Simulation summary

## Ca2ScRhO6 (P21/c)
r2SCAN results
energy of formation: -2.6 eV per atom

## BiVO4 (I41/acd)
r2SCAN results
density: 6.31 g/cm³
energy above competing phases: 25 meV/atom
cohesive energy: 5.14 eV/atom
experiment: BiVO4 (pucherite, Pbcn): density 6.69 g/cm³

## Na2MgSbBr (P4/nmm), interstitial H
the study of a defect (r2SCAN, against HSE06's band edges) results
defect's formation energy in mid-gap, under the growth that favours it: 1.57 eV

## SnCs₄S₄ (P-43n)
r2SCAN+rVV10 results
volume: 38 Å³ per atom

## (001)-oriented WVO₅ surface (P4/n)
r2SCAN+U+rVV10 results
ionization potential: 7.1 eV

## AlInP₂ (P-4m2)
r2SCAN results
net moment: 0.0 μB per atom

## Re17OsGeAs41 (Cm)
HSE06 results
calculated band gap: 0.0 eV

## Ni₂GaO₅B (Pbam)
HSE06 results
calculated band gap: 4.7 eV